First-principles data

hybrid DFT (HSE06) gives a neutral V_{Pd} center (site 5 of 5) in intermetallic TaFePd14 (P4/mmm, tetragonal) (32-atom cell) a density of states within about 0.4 eV of the Fermi level of 0.508 states/eV per atom, a spin polarisation near the Fermi level of -24.90 %, a net spin moment of the cell of 10.07 μB and a largest spin moment on one atom of 3.852 μB.
hybrid DFT (HSE06) predicts that a Br_{Cl} center in sodium chromium chloride Na3CrCl6 (P-31c, trigonal) (1 in 24) has a substitution energy of 0.45 eV.